Calculated properties

We ran rev-vdW-DF2 on IrCl(CO)3 adsorbed on Si-terminated IrSi(011) (axes b < a < c) precovered with 3.8 N(CH3)2 per nm² (supercell area of 1.57 nm²) (remark: it may split as it lands) and found that its shortest bond from adsorbate Ir to surface Ir is 2.89 Å, its shortest C–Ir bond length between adsorbate and surface is 1.96 Å, its shortest C–Si bond length between adsorbate and surface is 2.31 Å, its shortest O–Si bond length between adsorbate and surface is 1.82 Å, its shortest Cl–Si bond length between adsorbate and surface is 2.19 Å and its d_max(Ir-C) within the adsorbate is 2.32 Å.